Formula; Symmetry; System; Functional; Remark; Equilibrium activation energy for diffusion by the Mo vacancy mechanism, relative to its most stable site (Mo-rich limit) [eV]; Q (V_Mo mechanism, equilibrium, Si-rich, from the most stable site) [eV]
trimolybdenum silicide (Mo₃Si); Pm3̄n; Fe solute, element-rich limits at μi = μi(pure element) or where a vacancy formation energy reaches zero, other compounds neglected; RPBE on r2SCAN geometries; "the same calculation in r2SCAN missed its lab check; this route is in doubt"; 4.61; 3.62